First-principles data

ordered PbS0.9Se0.1 (C2/m, monoclinic) by PET-OMAD-S (machine-learned potential) → volume per atom 26.0 A^3/atom
Mg2NbO4 (Imma, orthorhombic) by DFT (PBE) → ρ_calc 4.237 g/cc, average nearest-neighbor distance ⟨dNN⟩ 2.006 Å, unit-cell parameter a 5.854 Å, b 6.285 Å, lattice constant c 8.756 Å, average distance from the Nb site to its 6 nearest neighbors 2.084 Å
ZrWMo2N4 (P-3m1, trigonal), biaxial ε∥ = -1.2%, (0001) plane by PET-OMat-S (machine-learned potential) → strain energy 5.705 meV atom⁻¹, mean biaxial stress (tension positive) -7.442 GPa
LiSbTe2 (R-3m, rhombohedral) by HSE06@PBE → calculated direct gap Eg,dir 1.120 eV
zinc-blende GaN (F-43m), +1.2% biaxial strain in the (110) plane by GLLB-SC → calculated electronic band gap 2.73 eV [observed: unstrained GaN (zincblende, F-43m): band gap = 3.3 eV (0 K)]
FeCoB2 (Amm2, orthorhombic), -2% [100] uniaxial strain by DFT (PBE) → unit-cell parameter a 2.942 Å, b 2.896 Å, lattice constant c 7.353 Å, ρ_calc 7.231 g/cc, average nearest-neighbor distance ⟨dNN⟩ 1.964 Å, shortest B–neighbor distance in the first coordination shell 1.816 Å
TbNi9In2 (P4/mbm, tetragonal) by DFT (PBE) (remark: 4f levels left out) → calculated lowest unoccupied minus highest occupied band energy on the Brillouin-zone sampling grid (can exceed the band gap, 0 if smaller than 0.1 eV) 0.00 eV
ordered GaP0.2Sb0.8 (P4/mmm, tetragonal), under 3 GPa by r2SCAN meta-GGA (remark: doubtful) → lattice constant c 16.41 Å
LiBiTe2 (R3m, rhombohedral), constrained to the LiInTe2 lattice by DFT (PBE) → calculated electronic band gap 0.00 eV
YAgS2O8 (Amm2, orthorhombic) by DFT-LDA (remark: doubtful) → orientationally averaged effective hole mass (harmonic average) 1.489 m0
MoB2 (P63/mmc, hexagonal) by DFT (PBEsol) → DOS within ~0.4 eV of EF 0.279 states/eV per atom
ordered Hf0.5Ti0.5Ge (R-3m, rhombohedral) by DFT (PBE) → ΔEf -0.52 eV/atom
MgZn2O3 (P-3m1, trigonal), +4.5% (0001) biaxial strain, out-of-plane dimension fixed by PBE+D3(BJ) → strain energy 43.78 meV atom⁻¹, mean biaxial stress (tension positive) 14.66 GPa
YAlO3 (P3m1) by PBE+D3(BJ) → ρ_calc 4.520 g/cc, average nearest-neighbor distance ⟨dNN⟩ 1.963 Å, unit-cell parameter a 3.318 Å, lattice constant c 6.313 Å, average distance from the Y site to its 6 nearest neighbors 2.236 Å [observed: YAlO3 (orthorhombic perovskite, Pnma): density = 5.35 g/cm³]
Sn2Zn2Se3Te (Pmmm, orthorhombic) by DFT (PBE) → ΔEf -0.28 eV/atom
MgAl2O4 (Imma, orthorhombic), biaxial ε∥ = +2.4%, (010) plane by DFT (PBE) → unit-cell parameter a 5.846 Å, b 5.710 Å, lattice constant c 8.316 Å, ρ_calc 3.404 g/cc, average nearest-neighbor distance ⟨dNN⟩ 1.882 Å, shortest O–neighbor distance in the first coordination shell 1.804 Å [observed: unstrained MgAl2O4 (spinel, Fd-3m): density = 3.55 g/cm³ (given as specific gravity)]